dissociation step *Mo(C₆H₆)(CO)₃ → *Mo(CO)₃ + *C₆H₆ on O/Mo(110) with 11.4 O atoms per nm² already on the surface, 1.75 nm² surface supercell | optB88-vdW//rev-vdW-DF2 (remark: the same calculation in rev-vdW-DF2 missed its lab check on clean surfaces' barriers; the layer rearranges into a higher form than its reference, and a lower one may exist; the layer has a lower arrangement that the search missed; the surface itself rearranges; only an estimate, as no saddle converged) | transition-state energy relative to the adsorbed reactant 2.33 eV | Ea of the reverse step, with the products adsorbed apart as the reference 2.18 eV
dissociation of SiClCH₃* into SiCH₃* and Cl* on Si-terminated hexagonal MoSi₂(10-11) | RPBE//rev-vdW-DF2 (remark: the saddle has no imaginary mode on a rigid slab; the surface itself rearranges) | transition-state energy relative to the adsorbed reactant 0.42 eV
reaction Al(N(CH3)2)2(CH3)* → Al(N(CH3)2)2* + CH3* on Al-terminated Al3Ta(110) | RPBE//rev-vdW-DF2 | transition-state energy relative to the adsorbed reactant 1.02 eV | transition-state energy relative to the gas-phase reactant -0.30 eV
loss of one H atom from adsorbed CH₂CH to the Ru(0001) surface, leaving CH₂C* and H* | optB88-vdW//rev-vdW-DF2 (remark: the same calculation in rev-vdW-DF2 missed its lab check) | transition-state energy relative to the adsorbed reactant 0.12 eV
loss of Br from Al(N(CH₃)₂)3Br* to form Al(N(CH₃)₂)3* + Br* on the Al-terminated (110) facet of γ-phase TiAl | RPBE//rev-vdW-DF2 | transition-state energy relative to the adsorbed reactant 0.68 eV
Al(N(CH₃)₂)3* decomposition to Al(N(CH₃)₂)2* and N(CH₃)₂* on the Al/Co-terminated (110) surface of CoAl | optB88-vdW//rev-vdW-DF2 (remark: the same calculation in rev-vdW-DF2 missed its lab check; the program warned about an electronic state; the barrier may be far too high, as the path may not begin at the reactant's lowest pose) | transition-state energy relative to the adsorbed reactant 0.60 eV | transition-state energy relative to the gas-phase reactant -2.07 eV
C₂H₅* dissociation into CH₃* and CH₂* on the N/Ti-terminated TiN(100) surface | optB88-vdW//rev-vdW-DF2 (remark: the same calculation in rev-vdW-DF2 missed its lab check) | transition-state energy relative to the adsorbed reactant 2.42 eV
the reaction CH3OH* → CH3O* + H* on Si-terminated C49-TiSi2(021) (axes a < c < b) | r2SCAN+rVV10//rev-vdW-DF2 (remark: the same calculation in rev-vdW-DF2 missed its lab check) | transition-state energy relative to the adsorbed reactant 0.36 eV | transition-state energy relative to the gas-phase reactant -0.21 eV
reaction AlCpCl2* → AlCpCl* + Cl* on Al-terminated Al3Ti(110) | r2SCAN+rVV10//rev-vdW-DF2 (remark: the same calculation in rev-vdW-DF2 missed its lab check) | transition-state energy relative to the adsorbed reactant 0.20 eV | transition-state energy relative to the gas-phase reactant -1.94 eV
the reaction Al(CH3CH(CH2)CH3)(Me-amd)* → Al(CH3CH(CH2)CH3)* + Me-amd* on Al/Rh-terminated RhAl(110), Me-amd: N,N'-dimethylacetamidinate | RPBE//rev-vdW-DF2 (remark: DFT didn't follow the whole path) | transition-state energy relative to the adsorbed reactant 0.52 eV
C₂H₂* → 2 CH* on N-precovered Rh(111) (4.0 N/nm²), 1.01 nm² surface supercell | RPBE//rev-vdW-DF2 (remark: the saddle has no imaginary mode on a rigid slab; DFT didn't follow the whole path) | transition-state energy relative to the adsorbed reactant 0.68 eV | Ea of the reverse step, with the products adsorbed apart as the reference 0.79 eV
the reaction cyclo[C(CH2)CHCHCHCH]* → cyclo[C(CH)CHCHCHCH]* + H* on Si-terminated PtSi(011) (axes b < a < c) | RPBE//rev-vdW-DF2 | transition-state energy relative to the adsorbed reactant 1.75 eV | transition-state energy relative to the gas-phase reactant 0.11 eV
loss of one H atom from adsorbed Ir(C₂H₅)F₅ to the Ir(111) surface, leaving Ir(C₂H₄)F₅* and H* | optB88-vdW//rev-vdW-DF2 (remark: the same calculation in rev-vdW-DF2 missed its lab check; further bonds break past the saddle) | transition-state energy relative to the adsorbed reactant 1.00 eV
reaction SiN(C(CH3)(NCH3))(CH3)* → Me-amd* + Si* on Ni-terminated δ-Ni2Si(100) (axes b < a < c), Me-amd: N,N'-dimethylacetamidinate | optB88-vdW//rev-vdW-DF2 (remark: the same calculation in rev-vdW-DF2 missed its lab check; the surface itself rearranges) | transition-state energy relative to the adsorbed reactant 0.63 eV
Ta(NH₃)Cl(ads) → TaCl(ads) + NH₃(ads) on ε-TaN(10-11) (N termination) | r2SCAN+rVV10//rev-vdW-DF2 (remark: the same calculation in rev-vdW-DF2 missed its lab check) | transition-state energy relative to the adsorbed reactant 0.55 eV
reaction Ni(iPr-amd)2* → Ni(CH3CH(CH2)NC(CH3)NCH(CH3)CH3)(iPr-amd)* + H* on Al/Ni-terminated NiAl(110) precovered with 8.5 H per nm², 1.64 nm² cell, iPr-amd: N,N'-diisopropylacetamidinate | optB88-vdW//rev-vdW-DF2 (remark: the same calculation in rev-vdW-DF2 missed its lab check on clean surfaces' barriers) | transition-state energy relative to the adsorbed reactant 1.35 eV
Si₂Cl₆ dissociation (Si₂Cl₆* → 2 SiCl₃*) on the Si termination of IrSi(011) (b < a < c setting) | RPBE//rev-vdW-DF2 (remark: only an estimate, as no saddle converged; the reactant is unbound in this method, so this means little) | transition-state energy relative to the adsorbed reactant 1.14 eV